DFT results

* amorphous SiO$_2$ with 4.1×10¹⁴ OH/cm², reaction O-[C3H9Si]* + TiI4 → O-TiI3* + [C3H9Si]I at a full inhibitor layer of (dimethylamino)trimethylsilane (bound by SiMe3(NMe2) + H* → SiC3H9* + C2H7N; 2.8 per nm²), surface cell area 1.45 nm²: r2SCAN+rVV10 (remark: one patch of a glass that a learned potential made; the slab has a lower form) reacting Si-I distance at the transition state 3.08 Å, reacting Ti-O distance at the transition state 2.05 Å, reacting Si-O distance at the transition state 2.44 Å, reacting Ti-I distance at the transition state 2.73 Å